DFT results

When Zn substituting for Pd (site 2 of 3) in Hf4RhPd3 in Pm (1 in 12) is calculated with DFT (PBEsol), the density of states within about 0.4 eV of the Fermi energy is 0.765 states/eV per atom.

When Ta4InSnC2 in Amm2 is calculated with r2SCAN meta-GGA, the density of states within about 0.4 eV of the Fermi energy is 0.433 states/eV per atom.

We ran r²SCAN+D3(BJ) on Mo3IrPt2 in P2/m, monoclinic and found that its density of states within about 0.4 eV of the Fermi energy is 0.543 states/eV per atom.

We ran r2SCAN meta-GGA on Ca2Ni4PAs3 in C222, orthorhombic and found that its density of states within about 0.4 eV of the Fermi energy is 0.562 states/eV per atom.

We ran DFT (PBEsol) on a lutetium atom occupying a molybdenum lattice site (Lu_{Mo}) in γ-MoC (1/18 substitution) and found that its density of states within about 0.4 eV of the Fermi energy is 0.344 states/eV per atom.

We ran DFT (PBEsol) on La substituting for Ti in Ti3Sn in Pm-3m (1 in 24) and found that its density of states within about 0.4 eV of the Fermi energy is 1.407 states/eV per atom.

We ran DFT-LDA on a neutral gallium-on-magnesium antisite defect (Ga_{Mg}) (12-fold site) in Mg4CuGa in C2/c, monoclinic (24-site supercell) and found that its density of states within about 0.4 eV of the Fermi energy is 0.356 states/eV per atom.

We ran r2SCAN meta-GGA on Pt3AgCu8 in C2/m, monoclinic and found that its density of states within about 0.4 eV of the Fermi energy is 0.392 states/eV per atom.

We ran optPBE-vdW on a copper atom occupying a manganese lattice site (Cu_{Mn}) in MnFe2Pd4Ni5 in P4/mmm, tetragonal (1/4 substitution) and found that its density of states within about 0.4 eV of the Fermi energy is 0.948 states/eV per atom, its spin polarisation near the Fermi level is -42.49 %, its total magnetization of the cell is 51.08 μ_B and its largest local magnetic moment (spin contribution) is 3.261 μ_B.

When Ca2Au8Sn in P-1, triclinic is calculated with HSE06 hybrid DFT, the density of states within about 0.4 eV of the Fermi energy is 0.282 states/eV per atom.

We ran BEEF-vdW on a cadmium atom occupying a palladium lattice site (Cd_{Pd}) in Pd4Ag3Cu in C2/m, monoclinic (1/16 substitution) and found that its density of states within about 0.4 eV of the Fermi energy is 0.498 states/eV per atom.

We ran DFT (PBEsol) on Nb2VMo5 in I4/mmm and found that its density of states within about 0.4 eV of the Fermi energy is 0.607 states/eV per atom, its arithmetic mean of the Voigt and Reuss shear moduli is 99.09 GPa, its VRH Young's modulus is 261.8 GPa, its C11 is 433.5 GPa, its C12 is 149.6 GPa and its C13 is 149.2 GPa.

When a neutral Ni vacancy in PtPd4Ni4 in I4/mmm (27-atom cell) is calculated with DFT (PBEsol), the density of states within about 0.4 eV of the Fermi energy is 1.503 states/eV per atom, the spin polarisation near the Fermi level is -45.00 %, the total magnetization of the cell is 12.77 μ_B and the largest local magnetic moment (spin contribution) is 0.835 μ_B.

We ran HSE06 hybrid DFT on a sulfur atom occupying a selenium lattice site (S_{Se}) in In3Se in R-3m, rhombohedral (1/7 substitution) and found that its density of states within about 0.4 eV of the Fermi energy is 0.333 states/eV per atom.

When Mg substituting for In in Ca5Cu2In in Fmmm (1 in 4) is calculated with GAM, the density of states within about 0.4 eV of the Fermi energy is 0.725 states/eV per atom.

When Hf7TiC8 in P4/mmm is calculated with DFT (PBEsol), the density of states within about 0.4 eV of the Fermi energy is 0.149 states/eV per atom.

We ran HSE06 hybrid DFT on Lu3TlC in Pm-3m and found that its density of states within about 0.4 eV of the Fermi energy is 0.104 states/eV per atom.

When Hf2TiPt2Ni2As4 in Pm, monoclinic is calculated with DFT (PBEsol), the density of states within about 0.4 eV of the Fermi energy is 0.359 states/eV per atom.

When a lutetium atom occupying a scandium lattice site (Lu_{Sc}) in Sc3O in R-3c, rhombohedral (1/24 substitution) is calculated with HSE06 hybrid DFT, the density of states within about 0.4 eV of the Fermi energy is 0.743 states/eV per atom.

When Rh6CuAg7 in Amm2, orthorhombic is calculated with r2SCAN meta-GGA, the density of states within about 0.4 eV of the Fermi energy is 0.806 states/eV per atom, the spin polarisation near the Fermi level is -18.20 %, the largest local magnetic moment (spin contribution) is 0.752 μ_B and the energy of mixing ΔE_mix (reference states: Rh3Cu4 and Rh3Ag4, both in space group I4/mmm) is 16.26 meV per atom.

We ran DFT-LDA on Y3CuAl3 in P-1, triclinic and found that its density of states within about 0.4 eV of the Fermi energy is 0.886 states/eV per atom.

When NbRh2Cu in P4/mmm, tetragonal is calculated with r²SCAN+SOC, the density of states within about 0.4 eV of the Fermi energy is 0.301 states/eV per atom.

We ran HSE06+D3(BJ) on Nb8Se3S in I4mm, tetragonal and found that its density of states within about 0.4 eV of the Fermi energy is 0.397 states/eV per atom and its energy of mixing ΔE_mix (reference states: Nb2Se and Nb2S, both in space group P4/nmm) is 4.556 meV per atom.

We ran HISS on the neutral nitrogen vacancy (V_{N}) in HfTi3N in Pmn2_1, orthorhombic (30-site supercell) and found that its density of states within about 0.4 eV of the Fermi energy is 0.432 states/eV per atom.

We ran vdW-DF3-opt2 on La2Cu2O5 in Pbam, orthorhombic and found that its density of states within about 0.4 eV of the Fermi energy is 0.242 states/eV per atom.

We ran rVV10 on Br substituting for S in Fe2SSe in P4mm (1 in 8) (remark: doubtful) and found that its density of states within about 0.4 eV of the Fermi energy is 0.738 states/eV per atom, its spin polarisation near the Fermi level is -2.92 %, its total magnetization of the cell is 5.497 μ_B and its largest local magnetic moment (spin contribution) is 2.081 μ_B.

When RhNiCuZn in F-43m, cubic is calculated with HSE06 hybrid DFT, the density of states within about 0.4 eV of the Fermi energy is 0.615 states/eV per atom.

We ran r²SCAN+rVV10 on the neutral molybdenum vacancy (V_{Mo}) (site 2 of 2) in TiMo3Te8 in P-6m2, hexagonal (36-site supercell) and found that its density of states within about 0.4 eV of the Fermi energy is 0.501 states/eV per atom.

We ran BLYP on a nickel atom occupying a cobalt lattice site (Ni_{Co}) in FeCoB2 in Amm2, orthorhombic (with 25% nickel and +2% equibiaxial strain parallel to (100) in the ordered crystal's frame) and found that its density of states within about 0.4 eV of the Fermi energy is 0.586 states/eV per atom, its spin polarisation near the Fermi level is -16.41 %, its total magnetization of the cell is 3.145 μ_B and its largest local magnetic moment (spin contribution) is 0.966 μ_B.

When LaIr2SnGe in P4/nmm is calculated with DFT (PBEsol), the density of states within about 0.4 eV of the Fermi energy is 0.587 states/eV per atom.

We ran DFT (PBEsol) on a silicon atom occupying a carbon lattice site (Si_{C}) in V4AlC2P in P-6m2, hexagonal (1/8 substitution) and found that its density of states within about 0.4 eV of the Fermi energy is 0.535 states/eV per atom.

When MgZrZnSn in P-1, triclinic is calculated with GAM, the density of states within about 0.4 eV of the Fermi energy is 0.395 states/eV per atom.